First-principles data

| formula | system | method | remark | result |
|---|---|---|---|---|
| Co(acac)2 adsorbed on Co(0001) | acac: acetylacetonate | rev-vdW-DF2 | - | shortest bond between an Co atom of the adsorbate and an Co atom of the surface 2.46 Å; closest C(ads)–Co(surf) contact 2.02 Å; closest O(ads)–Co(surf) contact 2.05 Å; r_max(C–C), adsorbate-internal bonds 1.51 Å; longest Co-O bond length in the adsorbate 1.94 Å; longest C-O bond length in the adsorbate 1.39 Å |
| Co(iPr-amd) adsorbed on Al/Co-terminated CoAl(110) | iPr-amd: N,N'-diisopropylacetamidinate | rev-vdW-DF2 | the program warned about an electronic state | shortest bond between an Co atom of the adsorbate and an Co atom of the surface 2.20 Å; closest Co(ads)–Al(surf) contact 2.53 Å; closest N(ads)–Al(surf) contact 2.01 Å; closest N(ads)–Co(surf) contact 2.11 Å; closest H(ads)–Co(surf) contact 1.82 Å; r_max(C–C), adsorbate-internal bonds 1.53 Å |